Simulation summary

Within r2SCAN+rVV10, a Hf atom (in C8H21HfN2; bonded to H and 2 N, and to 2 O of the surface) of the adsorbed product of the step O-Hf(NEt2)3* → O-HfH(NEt2)2* + EtN=CHMe (earlier: Hf(NEt2)4 binds at O-H and loses NEt2 as HNEt2) on SiO2(101) (α-cristobalite, single SiOH: 4.9 nm⁻²) (adsorbate coverage of 0.61 per nm²) (remark: the product may have lower forms) is found to have a length of the Hf–H bond of 1.89 Å, a Hf-N bond length (min) of 2.01 Å, a longest Hf–N bond length of 2.02 Å, a shortest Hf–O_surf bond distance of 1.96 Å, a Hf-O bond length to surface (max) of 2.49 Å and a perpendicular height above the outermost heavy atom of the adsorbate-free substrate of 1.3 Å.